r2SCAN predicts that Ag2Au2Al (Cmc21, No. 36) has a mean Bader charge on silver atoms of 0.02 e, a mean Bader charge on gold atoms of -0.89 e and a mean Bader charge on aluminum atoms of 1.73 e. r²SCAN+U+rVV10 gives TlMnInCl4 (P21/m, No. 11) a mean Bader charge on thallium atoms of 0.76 e, a mean Bader charge on manganese atoms of 1.37 e, a mean Bader charge on indium atoms of 0.82 e and a mean Bader charge on chlorine atoms of -0.74 e. r2SCAN gives SrLa2MgCo (P4/mmm, No. 123) a mean Bader charge on strontium atoms of 0.92 e, a mean Bader charge on lanthanum atoms of 0.53 e, a mean Bader charge on magnesium atoms of 0.67 e and a mean Bader charge on cobalt atoms of -2.58 e. r2SCAN predicts that Ti4InGa5 (P4/m) has a mean Bader charge on titanium atoms of 1.05 e, a mean Bader charge on indium atoms of -0.70 e and a mean Bader charge on gallium atoms of -0.70 e. r2SCAN predicts that SrGe7P12 (R-3, No. 148) has a mean Bader charge on strontium atoms of 1.60 e, a mean Bader charge on germanium atoms of 0.57 e and a mean Bader charge on phosphorus atoms of -0.46 e. r2SCAN predicts that Dy3InS6 (Pnnm, No. 58) has a mean Bader charge on dysprosium atoms of 1.96 e, a mean Bader charge on indium atoms of 1.44 e and a mean Bader charge on sulfur atoms of -1.22 e. r2SCAN predicts that KLu(SO4)2 (R-3, No. 148) has a mean Bader charge on potassium atoms of 0.91 e, a mean Bader charge on lutetium atoms of 2.35 e, a mean Bader charge on sulfur atoms of 4.10 e and a mean Bader charge on oxygen atoms of -1.43 e. r2SCAN gives SrCa2 (P-3m1, No. 164) a mean Bader charge on strontium atoms of 0.49 e and a mean Bader charge on calcium atoms of -0.24 e.